DFT results

r²SCAN gives an O atom (bonded to 3 Ga; 3.57 Å from the defect) at interstitial H (charge -1; as H on metal; nearest metals In at 1.9 Å, In at 2.1 Å, Ga at 3.1 Å, Ga at 3.1 Å and Zn at 3.4 Å) in underdense amorphous InGaZnO<sub>4</sub> of density 5.24 g/cm³ (remark: such values missed their lab check; a learned potential made the glass; usually not the lowest form at this charge) a ¹⁷O quadrupole coupling C_Q (eQV_zz/h) of 6.22 MHz and an EFG asymmetry parameter η of 0.08.